Calculated properties

| Crystal | System | Functional | Remark | Adiabatic electron affinity E_ea [eV] | VDE of the anion [eV] |
|---|---|---|---|---|---|
| gaseous Ir(Me-amd)2 | name: bis(N,N'-dimethylacetamidinato)iridium | B2GP-PLYP-D3(BJ)//ωB97X-D3(BJ) | not checked against measurements; more diffuse functions might bind the anion more | 0.26 | 0.38 |